Crystal; System; Method; Remark; Result
interstitially incorporated O2 molecule in amorphous gallium-zinc oxide (Ga:Zn molar ratio of 5:1); averaged over sites lining the voids; DFT (r2SCAN); "a learned potential made the glass; not checked against measurements, and a related check on crystals missed"; correlation energy U including structural relaxation 0.17 eV
the reactant complex of the gas-phase ligand exchange W(CH3)F5 + Al(CH3)3 → W(CH3)2F4 + Al(CH3)2F; singlet; ωB97X-D3(BJ); -; "tungsten–fluorine distance for the bond that the reaction cleaves 1.93 Å; Mayer bond order of the reaction's scissile W–F bond 0.74; aluminum–carbon distance for the bond that the reaction cleaves 1.97 Å; Mayer bond order of the reaction's scissile Al–C bond 1.03; distance between the W and C atoms that become bonded in the reaction 4.00 Å; MBO(W–C) for the bond formed during the reaction 0.02"
dissociation of adsorbed Al(CH3CH(CH2)CH3)Cl into adsorbed Al(CH3CH(CH2)CH3) and adsorbed Cl on the Al-terminated NiAl(100) surface; -; harmonic transition-state theory on RPBE//rev-vdW-DF2; -; "base-10 logarithm of the forward reaction rate constant in s⁻¹ at 200 °C 11.9; base-10 logarithm of the forward reaction rate constant in s⁻¹ at 300 °C 12.0; base-10 logarithm of the forward reaction rate constant in s⁻¹ at 400 °C 12.1; base-10 logarithm of the per-site reverse rate constant in s⁻¹ at 300 °C and unit coverages 6.3"
Cl loss from MoOCl4* to give MoOCl3* and Cl* on the Si-terminated (110) facet of Mo3Si already carrying 17.7 Mo adatoms per nm²; periodic surface cell of 1.35 square nanometres; optB88-vdW//rev-vdW-DF2; "the same calculation in rev-vdW-DF2 missed its lab check on clean surfaces' barriers; an adsorbed state may be short-lived; it may split as it lands"; energy barrier for the surface reaction from the adsorbed initial state 0.26 eV